Compound, System, Functional, Remark, Result
"shorted FeCAP made of (001)-oriented Pca21 Hf₀.₅Zr₀.₅O₂ and (100)-oriented, oxygen-terminated RuO₂ electrodes", "8 cation planes thick, ordered alloy, rutile RuO2 strained to fit the film, abrupt single-domain model, polarization counted from cubic fluorite, with 1/2 O removed and 1/2 N added for each outermost cation at its top interface, polarized away from the top interface, planes counted from the interface that the polarization points away from", r²SCAN+rVV10, not checked against measurements; an electrode reconstructed, g(EF) for cation layer 7 0.0023 per eV per cation; g(EF) for cation layer 8 0.046 per eV per cation
wurtzite ZnO(0001) capacitor with W-terminated WN(0001) electrodes under short-circuit boundary conditions, "8 cation planes thick, NiAs-type WN strained to fit the film, single domain, planes counted from the interface that the polarization points away from", r²SCAN+rVV10, not checked against measurements; an interface reacted, g(EF) for cation layer 7 0.031 per eV per cation; g(EF) for cation layer 8 0.10 per eV per cation
Ir(111)/Pca2_1-Hf₀.₅Zr₀.₅O₂(111)/Ir(111) junction in short circuit, "d = 10 cation planes, ordered cation sublattice, fcc Ir strained to be commensurate with the film, one domain, abrupt junctions, P referred to cubic fluorite and pointing toward higher plane numbers", r²SCAN+rVV10, not checked against measurements, g(EF) for cation layer 7 9.1e-06 per eV per cation; g(EF) for cation layer 8 0.00020 per eV per cation; g(EF) for cation layer 9 0.0041 per eV per cation; g(EF) for cation layer 10 0.073 per eV per cation